First-principles data

## tetragonal strontium titanium oxide, Tc(Ti) defect, charge -1, spin 1, about C2h symmetry, nucleus: O with 2 Ti at 1.91 to 2.00 Å and 2 Sr at 2.65 to 2.71 Å, 4.42 Å from the atom with the most spin, mean of 4 alike
r²SCAN on HSE06 geometries results
remark: some of the distortion may be the host's own; in a test radical the isotropic part was over 25% off the all-electron value
isotropic ¹⁷O hyperfine coupling a: -0.56 MHz
axial ¹⁷O hyperfine coupling b (A∥ = a + 2b): -0.36 MHz